DFT results

## PtCuAl3 [I4mm], on the lattice of NiCuAl3
DFT (PBEsol) results
calculated band gap: 0.0 eV

## Hf2VTiSi4 [Pm], on the lattice of Hf2ZrTiSi4
DFT (PBEsol) results
calculated band gap: 0.0 eV